GeSe2 (germanium(IV) selenide) in I-42d, #122, +3% biaxial strain in the (110) plane by MN15 -> calculated bandgap 4.08 eV; vs experimental value: unstrained GeSe2 (amorphous): optical gap 2.18 eV (298 K, Tauc gap)
cubic boron monophosphide, +1% uniaxial strain along [110] by DFT-HSE06 -> calculated bandgap 1.91 eV; vs experimental value: unstrained BP (adamantine, F-43m): band gap 2.0 eV (300 K)
ScZrRuCo in P4mm, #99, -2.4% biaxial strain in the (100) plane by DFT-HSE06 -> calculated bandgap 0.00 eV
ScSbSe in P4/nmm by DFT (LDA) -> calculated bandgap 0.00 eV
KYIn2I6 in R3 by r²SCANh -> calculated bandgap 3.41 eV
MgAl2B6 in R-3m by DFT-HSE06 -> calculated bandgap 0.00 eV
ordered Mg1.5Hg0.5PbS3 in P3m1, #156, on the lattice of Mg3Cd2HgS6 by DFT-HSE06 -> calculated bandgap 1.52 eV
WRu3Al2 in P4/mmm, +1% biaxial strain in the (100) plane by r²SCAN+SOC -> calculated bandgap 0.00 eV
ordered ZnS0.8Se0.2 in R3m, #160 by DFT-HSE06 -> calculated bandgap 2.66 eV
face-centered cubic gold by DFT-HSE06 -> calculated bandgap 0.00 eV; vs experimental value: band gap 0 eV (a metal, no gap)
H4PF in P-43m, #215 by DFT-PBEsol -> calculated bandgap 4.97 eV
Hf2Ti2C in P-3m1, #164 by HSEsol -> calculated bandgap 0.00 eV
Li2SrSiO4 (lithium strontium orthosilicate) in I-42m, #121 by evGW@r²SCAN -> calculated bandgap 8.67 eV
Si2ClF5 in I4mm, #107 by DFT-r2SCAN -> calculated bandgap 4.52 eV
BaCaGeS4 in P21/m, #11 by GW (G0W0 from r²SCAN) -> calculated bandgap 4.27 eV
ordered Mg0.25Cd0.25Zn0.5S in I-42m, #121, on the lattice of MgCdZn2Se4 by DFT (LDA) -> calculated bandgap 1.32 eV